{"formula": "AuCa6In", "sg": "C2/m, No. 12", "xc": "DFT (PBE)", "average In-site bond length (10 nearest neighbors) [Å]": 3.507}